Crystal	Space group	Case	Theory	Remark	Result
NiPtY<sub>2</sub>C	P4/mmm, No. 123	neutral Pt vacancy, 30-atom host supercell, chemical potentials taken from the elemental phases	HSE	doubtful: it includes the strain energy of another functional's geometry	formation energy 2.28 eV
CdCuCsSeS	C2/m, No. 12	-	PET-OMAD-S (machine-learned potential)	doubtful: the cell and its end members may not have kept one structure	ΔH<sub>mix</sub> relative to CsCuCdSe<sub>2</sub> (Cmme) and CsCuCdS<sub>2</sub> (Cmme) 3.255 meV/atom
CrBaS<sub>2</sub>(1 0 0)	P4/nmm, No. 129	11.4 Å thin film	TASK	-	work function φ 3.23 eV
ZnAu<sub>2</sub>Sc(1 1 0)	Fm-3m, No. 225	6.9 Å thin film	HISS	-	DOS within ~0.2 eV of E<sub>F</sub> 0.351 states/eV per atom
Ni<sub>5</sub>PtGeSi<sub>5</sub>	Pm, No. 6	neutral Ni vacancy (site 4 of 5), 24-atom simulation cell	HSE12s	-	DOS within ~0.4 eV of E<sub>F</sub> 0.228 states/eV per atom
Ti<sub>2</sub>CuO<sub>5</sub>	C2/c, No. 15	neutral Cu vacancy, 32-atom simulation cell	HISS	-	calculated electronic gap between occupied and empty levels 0.765 eV; total magnetic moment per cell 1 μ_B; maximum local spin moment 0.984 μ_B
GaCr<sub>3</sub>Zn<sub>2</sub>Se<sub>8</sub>	R-3m, No. 166	neutral Zn vacancy, 28-atom host supercell, chemical potentials taken from the elemental phases	DFT-LDA	not the ground state; doubtful: it includes the strain energy of another functional's geometry	formation energy 2.07 eV
Ni<sub>9</sub>Ti<sub>2</sub>Zr(0001)	R-3m, No. 166	12.5 Å thin film	PET-OMAD-S (machine-learned potential)	-	surface energy γ 2.35 J/m^2
BaFe2Si2	I4/mmm	(101) surface, 3.8 Å film	DFT-LDA	-	DOS within ~0.2 eV of E<sub>F</sub> 1.283 states/eV per atom; maximum local spin moment 1.936 μ_B
wurtzite boron phosphide	-	neutral P self-interstitial, 36-atom simulation cell	r²SCAN	-	maximum host-atom displacement 1.081 Å
TeAsCl	P6<sub>3</sub>mc, No. 186	free-standing 2D crystal, layer number N = 1	r2SCAN+D3(BJ)	doubtful	IP 7.26 eV
Fe<sub>4</sub>VTi<sub>3</sub>	P4/mmm, No. 123	-	GGA-PBEsol	-	DOS within ~0.2 eV of E<sub>F</sub> 0.688 states/eV per atom; spin polarisation in the vicinity of the Fermi level 41.91 %; shear modulus (VRH average) 92.95 GPa; Hill Young's modulus E<sub>H</sub> 243.9 GPa; C<sub>11</sub> 379.3 GPa; C<sub>12</sub> 133.6 GPa